{"formula": "PbZn(BO3)2", "sg": "P2/c", "xc": "r2SCAN+rVV10", "formation enthalpy [eV atom⁻¹]": -1.97}
{"formula": "Ag₁₁V₁₂O₃₆", "sg": "Cm", "xc": "r2SCAN", "formation enthalpy [eV atom⁻¹]": -1.86}
{"formula": "Hf₃Si₂", "sg": "P4/mbm", "xc": "r2SCAN", "formation enthalpy [eV atom⁻¹]": -0.84}
{"formula": "NaBa2Sr2SiS4", "sg": "P-4", "xc": "r2SCAN", "formation enthalpy [eV atom⁻¹]": -1.93}
{"formula": "CaMgSnS₄", "sg": "P2/m", "xc": "r2SCAN+rVV10", "formation enthalpy [eV atom⁻¹]": -1.42}
{"formula": "NiMoO(PO₄)₂", "sg": "Pnma", "xc": "r2SCAN+U", "formation enthalpy [eV atom⁻¹]": -2.06}
{"formula": "CdSn₄Te₅", "sg": "I4/m", "xc": "r2SCAN+rVV10", "formation enthalpy [eV atom⁻¹]": -0.30}
{"formula": "Bi₈Se", "sg": "P2₁/m", "xc": "r2SCAN+rVV10", "formation enthalpy [eV atom⁻¹]": -0.03}
{"formula": "CaNi₉Rh₃Ge₂As₅", "sg": "Pm", "xc": "r2SCAN", "formation enthalpy [eV atom⁻¹]": -0.37}
{"formula": "NiCu4Be4Tl", "sg": "P4/nmm", "xc": "r2SCAN", "formation enthalpy [eV atom⁻¹]": -0.09}
{"formula": "AgCr₂F₇", "sg": "C2/c", "xc": "r2SCAN", "formation enthalpy [eV atom⁻¹]": -2.72}
{"formula": "Zn3In3Al4SnSbN12", "sg": "P1", "xc": "r2SCAN", "formation enthalpy [eV atom⁻¹]": -0.56}
{"formula": "germanium arsenide (GeAs)", "sg": "C2/m", "xc": "r2SCAN", "formation enthalpy [eV atom⁻¹]": -0.06}
{"formula": "tantalum pentoxide (Ta₂O₅)", "sg": "C2/m", "xc": "PBEsol", "formation enthalpy [eV atom⁻¹]": -2.82, "measured": "Ta2O5 (phase not stated): formation enthalpy -489 kcal/mol (298 K)"}
{"formula": "Ca₂LaMn₂O₇", "sg": "Cmc2₁", "xc": "r2SCAN", "formation enthalpy [eV atom⁻¹]": -2.90}
{"formula": "NaBeN", "sg": "I4₁/acd", "xc": "r2SCAN", "formation enthalpy [eV atom⁻¹]": -0.75}
{"formula": "Cs3SeS4", "sg": "P-1", "xc": "r2SCAN+rVV10", "formation enthalpy [eV atom⁻¹]": -0.92}
{"formula": "IrCuB", "sg": "Fdd2", "xc": "r2SCAN", "formation enthalpy [eV atom⁻¹]": -0.21}
{"formula": "Ti3Fe2Hg2", "sg": "I4/mmm", "xc": "r2SCAN", "formation enthalpy [eV atom⁻¹]": -0.12}
{"formula": "Ag₂CuTaS₄", "sg": "P-42m", "xc": "HSE06", "formation enthalpy [eV atom⁻¹]": -0.67}
{"formula": "Ti₂MoReRh₂C₃", "sg": "R3m", "xc": "r2SCAN", "formation enthalpy [eV atom⁻¹]": -0.46}
{"formula": "Cu₃AuTiS₄", "sg": "P-43m", "xc": "HSE06", "formation enthalpy [eV atom⁻¹]": -0.64}
{"formula": "CeY₃N₄", "sg": "Pm-3m", "xc": "r2SCAN", "formation enthalpy [eV atom⁻¹]": -1.87}
{"formula": "Hf₃₂CuC₂₈S₈", "sg": "P3m1", "xc": "r2SCAN", "formation enthalpy [eV atom⁻¹]": -1.18}
{"formula": "Rb₂CuNbOTe₃", "sg": "P2₁/c", "xc": "r2SCAN", "formation enthalpy [eV atom⁻¹]": -1.17}
{"formula": "Fe₅Pt₃", "sg": "P4/mmm", "xc": "r2SCAN", "formation enthalpy [eV atom⁻¹]": -0.12}
{"formula": "KLa2AgTe4", "sg": "P21/c", "xc": "r2SCAN+rVV10", "formation enthalpy [eV atom⁻¹]": -1.46}
{"formula": "orthorhombic barium indate", "xc": "r2SCAN+U", "formation enthalpy [eV atom⁻¹]": -2.40}
{"formula": "AgCo2O4", "sg": "Fd-3m", "xc": "r2SCAN", "formation enthalpy [eV atom⁻¹]": -0.96}
{"formula": "IrCu₃", "sg": "I4₁32", "xc": "r2SCAN", "formation enthalpy [eV atom⁻¹]": 0.05}
{"formula": "Ni₅Ga₂SiB₂", "sg": "P4/mbm", "xc": "r2SCAN", "formation enthalpy [eV atom⁻¹]": -0.21}
{"formula": "LiGa3O2N2", "sg": "Pmc21", "xc": "HSE06", "formation enthalpy [eV atom⁻¹]": -1.33}